At the HSE level, a Pt substitutional on Rh (site 1 of 2) in cubic Ti6Rh7Al16 (Fm-3m) (1 in every 7 substituted) (remark: doubtful: it includes the strain energy of another functional's geometry) shows an energy of substitution of -0.4 eV.
According to vdW-DF2, a Cd substitutional on Al in rhombohedral LuAlB2O6 (R-3) (1 in every 4 substituted) (remark: doubtful: it includes the strain energy of another functional's geometry) has an energy of substitution of 7.5 eV.
At the vdW-DF-cx level, a Sr substitutional on Ba in monoclinic BaC2 (C2/c) (1 in every 8 substituted) (remark: doubtful: it includes the strain energy of another functional's geometry) shows an energy of substitution of -0.1 eV.
At the MACE-MPA-0 (machine-learned potential) level, a Mn substitutional on Fe in tetragonal Hf2Fe2Zn (P4/mbm) (1 in every 12 substituted) shows an energy of substitution of 0.2 eV.
According to r²SCAN, As substituting for S (site 3 of 4) in W2MoVS8 (Imm2) (1 in 16) (remark: doubtful: it includes the strain energy of another functional's geometry) has an energy of substitution of 2.2 eV.
At the r²SCAN-L level, a Cd substitutional on As in tetragonal NbAs (I4_1md) (1 in every 18 substituted) (remark: doubtful: it includes the strain energy of another functional's geometry) shows an energy of substitution of 3.7 eV.
According to LDA, a Si substitutional on P (site 1 of 2) in triclinic In6P2As3Sb (P1) (1 in every 4 substituted) has an energy of substitution of 1.3 eV.
According to r²SCAN+D3(BJ)-ATM, an As substitutional on Te in tetragonal Li8N2Te (I4_1md) (1 in every 4 substituted) has an energy of substitution of 1.9 eV.
According to r²SCAN+SOC, a Li substitutional on Na (site 2 of 3) in monoclinic Na2PdO3 (C2/m) (1 in every 12 substituted) has an energy of substitution of -0.8 eV.
According to r²SCAN, Ge substituting for P (next to 1 Ga and 3 In) in In4GaP2As3 (P1) (1 in 6) (remark: doubtful) has an energy of substitution of 1.5 eV.
At the MACE-MPA-0 (machine-learned potential) level, a Ge substitutional on Sb in monoclinic SbTeSe (C2/m) (1 in every 12 substituted) shows an energy of substitution of 0.3 eV.
At the r²SCAN level, a Mo substitutional on vanadium in tetragonal VW2GeSi5 (I4mm) (1 in every 4 substituted) shows an energy of substitution of -0.1 eV.